Computed values

Cu3LaO4 (space group Pm-3n, No. 223) | r²SCAN+U | net magnetic moment μ: 0.2 Bohr magnetons per atom